As measured, CsNO2 (cubic, Pm-3m) has a formation enthalpy of -369.4 kJ/mol, or -0.9571 eV/atom (298 K). Within DFT (PBEsol), CsNO2 in Imm2 is found to have an energy of formation of -1.02 eV/atom.

MnMoF6 in R-3 was studied in PET-OMat-S (machine-learned potential), where its bulk modulus equals 14 GPa.

Pd4InGaAl4 in C2/m (at 3 GPa) was studied in HSE06 hybrid DFT, where its density of states within about 0.2 eV of the Fermi level equals 0.212 states/eV per atom.

Within DFT-LDA, CuBS2 in I-42d is found to have a volume of 13.4 Å³/atom.

CdMgZnS3 in Cc was studied in r2SCAN+D3(BJ)-ATM, where its mean electron mass equals 0.22 m_e.

Within PET-OMat-S (machine-learned potential), CuZn2AlSe4 in I-42m (remark: without LO-TO splitting) is found to have a top optical phonon of 336 cm-1.

Within DFT (PBEsol), Ga2Al3N5 in I4/mmm (+1.2% shear strain between [110] and [001]) (remark: without LO-TO splitting) is found to have a top optical phonon of 763 cm-1.

WMoRu4Cu2 in Amm2 was studied in PET-OMAD-S (machine-learned potential), where its shear modulus (Hill average) equals 105.4 GPa, its Young's modulus (Hill average) equals 281.0 GPa, its Poisson's ratio (Hill average) equals 0.333, its longitudinal speed of sound in a polycrystal equals 5.768 km/s, its transverse speed of sound in a polycrystal equals 2.888 km/s and its elastic Debye temperature equals 406.9 K.

Within DD-r2SCANH, Rb2CuAgZn2Se4 in C2/m (-1.6% uniaxial strain along [100]) is found to have a calculated band gap of 3.31 eV.

Within r2SCAN meta-GGA, TaRu4Al3 in Pmmm is found to have a density of 9.922 g/cm³, a mean distance to the nearest neighbour of 2.602 Å, a lattice constant a of 3.067 Å, a lattice constant b of 4.283 Å, a lattice constant c of 8.488 Å and a mean distance from the Ta site to its 8 nearest neighbours of 2.630 Å.

Within WC, HfTiN2O in I4mm (remark: doubtful) is found to have a mean electron mass of 0.30 m_e.

Within r2SCAN-L, Ba2Sb2O2Te3 in C2/m (remark: doubtful) is found to have a mean electron mass of 0.28 m_e.

Within OFR2, RuNiCuAl2 in I4mm (+2.4% uniaxial strain along [110]) is found to have a calculated band gap of 0.00 eV.

SnPtGe in F-43m was studied in r2SCAN meta-GGA, where its elastic constant C44 equals 15.59 GPa, its Poisson's ratio (Hill average) equals 0.424, its longitudinal speed of sound in a polycrystal equals 3.686 km/s, its transverse speed of sound in a polycrystal equals 1.340 km/s and its elastic Debye temperature equals 165.5 K.

Within TPSS, CdCu in P4/mmm is found to have a density of states within about 0.2 eV of the Fermi level of 0.254 states/eV per atom and a mean Fermi velocity of 13.85 10⁵ m/s.

Within r2SCAN meta-GGA, Cs2K3NaH4Br2 in Amm2 (remark: without LO-TO splitting) is found to have a top optical phonon of 909 cm-1.

Al2AsSb in Pmn21 (at 3 GPa) was studied in DFT (PBEsol), where its lowest optical phonon at the zone centre (negative if imaginary) equals 31.07 cm⁻¹, its mean lattice thermal conductivity at 300 K equals 18.41 W/(m K) and its mean lattice thermal conductivity at 300 K with a single isotope of each element equals 18.60 W/(m K).

Zn5S2SeTe2 in Cm (+2% biaxial strain in the (001) plane) was studied in HSE06 hybrid DFT, where its longest distance from Zn to its first shell of neighbours equals 2.690 Å and its strain normal to the (001) plane equals -1.853 %.

GeTe3 in P4/mmm was studied in SCAN (remark: doubtful: the k-mesh, or the interpolation on it, may be too coarse), where its density of states within about 0.2 eV of the Fermi level equals 0.370 states/eV per atom and its mean Fermi velocity equals 12.04 10⁵ m/s.

hexagonal Ga2S3 (+2% biaxial strain in the (0001) plane, other dimensions held) was studied in r2SCAN meta-GGA, where its energy relative to the unstrained cell equals 4.060 meV/atom and its mean in-plane stress, positive in tension equals 1.385 GPa.

Measurements on Ir (Fm-3m) find an electron–phonon coupling constant of 0.34 (by McMillan's formula, from Tc and Debye temperature with mu* = 0.13). fcc Ir in Fm-3m was studied in DFT (PBEsol), where its electron-phonon coupling constant λ equals 0.392 and its electrons' mean free path at 300 K equals 9.290 nm.

Co2HfSi2 in I4/mmm (-0.75% biaxial strain in the (100) plane) was studied in TM, where its volume equals 12.8 Å³/atom.

CaPdAl6 in P4/mmm was studied in HSE06 hybrid DFT, where its volume equals 19.3 Å³/atom.

HfCuZn6 in P4/mmm was studied in SevenNet-0 (machine-learned potential) (remark: doubtful: it relaxed to a cell whose proportions differ from the given one's by over 8%; without LO-TO splitting), where its top optical phonon equals 170 cm-1.

Within r2SCAN meta-GGA, Mg2LaCu2 in I4/mmm is found to have a resistivity times mean free path, ρλ (along c) of 10.58 10⁻¹⁶ Ω m².

Rb2CdCl2Br2 in I4/mmm was studied in DFT (PBEsol) (remark: without LO-TO splitting), where its top optical phonon equals 239 cm-1.

CeNiGe3 in Fmm2 was studied in DFT (PBEsol), where its lattice constant a equals 6.106 Å, its lattice constant b equals 6.117 Å, its lattice constant c equals 9.501 Å, its density equals 7.799 g/cm³, its mean distance to the nearest neighbour equals 2.478 Å and its mean distance from Ce to its 17 nearest neighbours equals 3.246 Å.

Ag2Ga2STe3 in C2 (at 1.5 GPa) was studied in HSE06 hybrid DFT, where its calculated band gap equals 1.47 eV.

KF2 in I4/mmm was studied in MS1, where its volume equals 17.2 Å³/atom.

Within HISS, ZrNi2Si2 in I4/mmm (+2.4% biaxial strain in the (001) plane) (remark: without LO-TO splitting) is found to have a top optical phonon of 481 cm-1.

Within PET-OMat-S (machine-learned potential), RhCu2Al3 in P4/mmm is found to have a volume of 13.4 Å³/atom.

Within HSE06 hybrid DFT, TiRuCoGa in F-43m is found to have a volume of 12.9 Å³/atom.